HSE06 predicts that Li2Ga2Se3S [#5] has an E_f of -1.07 eV per atom.
HSE06 predicts that ZnIr2Ga [#225] (remark: without LO-TO splitting) has a highest phonon wavenumber at q = 0 (without LO–TO splitting) of 225 1/cm.
r²SCAN predicts that Ta5Ru [#65] has a density of states within about 0.2 eV of the Fermi energy of 0.772 states/eV per atom.
GGA-PBEsol gives NiIn2 [#225] an E_f of -0.15 eV per atom.
LDA gives TaIrRhZn [#119] (remark: without LO-TO splitting) a highest phonon wavenumber at q = 0 (without LO–TO splitting) of 206 1/cm.
PET-OMAD-S (machine-learned potential) gives BeHg5Se4Te2 [#156] an E_f of -0.16 eV per atom.
HSE06 predicts that La2Ag3AuSi4 [#21] has a density of states within about 0.2 eV of the Fermi energy of 0.200 states/eV per atom.
AM05 predicts that Ca2Tl3Al [#8] has a density of states within about 0.2 eV of the Fermi energy of 0.459 states/eV per atom.
LDA gives Ca3GaN [#221] a V/N of 21.8 Å³/atom.
HSE06 predicts that Lu2Al2GaN5 [#166] (under uniaxial strain of -1.2% in the [1-100] direction) has a calculated min. direct gap of 3.094 eV.
M05 gives 4H-germanium carbide a calculated E_gap of 4.05 eV.
RPA@r2SCAN gives vanadium monophosphide [#187] an energy per atom referenced to the NiAs-type structure of 21.83 meV atom⁻¹.